First-principles data

Task: estimate the r²SCAN with HSE06 band edges result for chromium incorporated on the zinc sublattice (Cr(Zn)) in ordered ZnTe₀.₅S₀.₅ [Cm, monoclinic] (Wyckoff site 2a, (x, y, z) = (0, 0, 0), atomic chemical potentials minimizing the defect formation energy).
Answer: energy of defect formation with the Fermi level at the gap centre 0.82 eV

Q: What does PBE0 give for a defect pair of magnesium incorporated on the gallium sublattice and silicon incorporated on the gallium sublattice (Mg(Ga)–Si(Ga)) in β-gallium oxide?
A: The (+/0) defect level above the top of the valence band is 0.86 eV.

Q: What does r²SCAN give for a RbLi₆(BO₃)₂F(010) slab [Pnma, orthorhombic] (RbF-terminated, with Li beneath, from the bulk band edges)?
A: The electron affinity (EA) is -0.23 eV.

Q: What does r²SCAN+rVV10 with HSE06 band edges give for hydrogen in an interstitial position (Hᵢ) in ordered Sr₀.₂₅Ca₀.₇₅Te [Cmmm, orthorhombic] (at the defect's most favorable μ limit)?
A: The energy of defect formation with the Fermi level at the gap centre is 1.96 eV.

Q: What does HSE give for an ordered Mg₀.₅Cd₀.₅Te(101) slab [Pm, monoclinic] (terminated by CdTe (out of MgCdTe₂), with MgCdTe₂ beneath, from the bulk band edges)?
A: The electron affinity (EA) is 3.17 eV.

Q: What does r²SCAN+rVV10 with HSE06 band edges give for holmium incorporated on the barium sublattice (Ho(Ba)) in BaSnS₃ [Pnma, orthorhombic] (at the defect's most favorable μ limit) (remark: further charges may be stable)?
A: The formation energy at the VBM for charge state +1 is -0.56 eV.

Task: estimate the DD-RSH-CAM result for an oxygen vacancy (V(O)) in cubic perovskite strontium germanate (remark: further charges may be stable; The perfect crystal gains by a distortion that a defect or a carrier set off in another calculation, so it is probably unstable at 0 K, and these numbers are for the undistorted form).
Answer: (2+/+) defect level above the top of the valence band 3.21 eV, (2+/+) defect level below the bottom of the conduction band 0.02 eV, (+/0) defect level above the top of the valence band 3.23 eV and (+/0) defect level below the bottom of the conduction band 0.00 eV

Task: estimate the r²SCAN with HSE06 band edges result for Ge on N's site in Ca4GeN4 [P21/c] (site 4e at 0.4 0.52 0.61, in the growth that favours it most) (remark: further charges may be stable).
Answer: energy of defect formation with the Fermi level at the gap centre 2.53 eV